Simulation summary

Within a mean-field microkinetic model on RPBE//rev-vdW-DF2 (worse than guessing on published processes), thermal ALD of CoSi with dicarbonyl(cyclopentadienyl)cobalt(I) dosed before SiH4 on the (100) face of CoSi terminated by both cobalt and silicon (doses: 10 Pa for 2 s then 100 Pa for 10 s, with 5 s purges) (remark: this model missed its lab check; growth from the precursor alone may be false; the model has no sink for the precursor's carbon, so any that stays limits growth; self-limited growth, off the film's composition, with solid C favoured) is found to have a net Co growth per cycle (400 °C) of 3.0 atoms/nm² and a net Si growth per cycle (400 °C) of 6.0 atoms/nm².
Within a mean-field microkinetic model on rev-vdW-DF2 (worse than guessing on published processes), thermal ALD of CoSi2 on Si-terminated CoSi2(111) from Co(tmeda)Cl2, then SiH4, then H2 (doses: 10 Pa for 2 s then 100 Pa for 10 s then 100 Pa for 10 s, with 5 s purges, tmeda: tetramethylethylenediamine) (remark: this model missed its lab check; growth from the precursor alone may be false; the precursor already loosens a ligand as it lands; the model has no sink for the precursor's carbon, so any that stays limits growth; some by-products' volatility is assumed; saturation is unsure, as dense layers rebuild the surface; self-limited growth) is found to have a net Co growth per cycle (100 °C) of 1.5 atoms/nm² and a net Si growth per cycle (100 °C) of 3.0 atoms/nm².